Computed values

compound & symmetry & system & theory & remark & smallest-magnitude principal value of the ²⁷Al hyperfine tensor [MHz] & intermediate-magnitude principal component of A(²⁷Al) [MHz] & largest-magnitude principal value of the ²⁷Al hyperfine tensor [MHz] \\
\hline
wurtzite GaN & P63mc & Al on Ga's site next to a vacancy of Ga, charge -2, spin 1/2, about C1 symmetry, nucleus: Al with 4 N at 1.80 to 1.92 Å, part of the defect, 3.88 Å from the atom with the most spin & HSE06 & the isotropic part lacks core polarization & -0.36 & -1.26 & -1.31 \\
monoclinic ZrO$_{2}$ & P2$_{1}$/c, #14 & Al-for-Zr substitution (Al$_\text{Zr}$), charge +1, spin 1, about C1 symmetry, nucleus: Al with 6 O at 1.85 to 2.10 Å, part of the defect, 2.1 Å from the atom with the most spin & HSE06 & a lower, rearranged state exists; the isotropic part lacks core polarization & -6.75 & -7.76 & -8.33 \\
alpha-Al$_{2}$O$_{3}$ & R$\bar{3}$c, #167 & Ge-vacancy pair (Ge$_\text{Al}$–v$_\text{O}$), charge -2, spin 1/2, about C1 symmetry, nucleus: Al with 5 O at 1.78 to 2.19 Å, 2.36 Å from the atom with the most spin & HSE06 & the isotropic part lacks core polarization & 92.9 & 93.4 & 111 \\
2H-AlN & - & C-H pair (C$_\text{N}$–H$_\text{i}$), charge -1, spin 1/2, about Cs symmetry, nucleus: Al with 1 H at 1.80 Å, 3 N at 1.92 Å and 1 C at 1.96 Å, 1.8 Å from the atom with the most spin & HSE06 & this charge is never the stable one; the isotropic part lacks core polarization & 8.68 & 9.17 & 18.1 \\
β-Ga$_{2}$O$_{3}$ & C2/m, #12 & Al-vacancy pair (Al$_\text{Ga}$–v$_\text{Ga}$), charge -1, spin 1, on the Ga site with 4 O at a mean 1.84 Å and the Ga site with 4 O at a mean 1.84 Å, about C2h symmetry, nucleus: Al with 6 O at 1.91 to 1.98 Å, part of the defect, 3.73 Å from the atom with the most spin & HSE06 & the isotropic part lacks core polarization & 0.18 & -1.00 & -1.01 \\
rutile SnO2 & P42/mnm & Al on Sn's site next to a vacancy of O, charge +2, spin 1/2, about Cs symmetry, nucleus: Al with 5 O at 1.79 to 2.03 Å, part of the defect, 2.03 Å from the atom with the most spin & HSE06 & the isotropic part lacks core polarization & -14.3 & -16.9 & -17.6 \\